Computed values

C₁₀H₁₅N₃O₈ in #1 by DFT-HSE06 => calculated least direct gap 5.76 eV, calculated band gap with spin-orbit coupling 5.76 eV
NdSeCl in Pnma by r²SCAN+rVV10 (remark: 4f levels left out) => calculated least direct gap 2.67 eV
AlCrTaO6 in P42nm by DFT-HSE06 => calculated least direct gap 1.71 eV, calculated band gap with spin-orbit coupling 1.69 eV
double perovskite NaLaMgWO₆ in #12 by DFT-HSE06 => calculated least direct gap 4.70 eV, calculated band gap with spin-orbit coupling 4.59 eV, calculated least direct gap with spin-orbit coupling 4.64 eV
C26H38Cl2N2O4Ru2 in P-1 by DFT-HSE06 => calculated least direct gap 3.34 eV, calculated band gap with spin-orbit coupling 3.32 eV
Zn(O2)Cl2 in P-1 by DFT-HSE06 => calculated least direct gap 4.99 eV
Rb3Sc3HfS8 in R-3m by DFT-HSE06 => calculated least direct gap 2.50 eV, calculated band gap with spin-orbit coupling 2.45 eV, calculated least direct gap with spin-orbit coupling 2.45 eV
NaAg₂GaF₈ in #12 by DFT-r2SCAN => calculated least direct gap 1.10 eV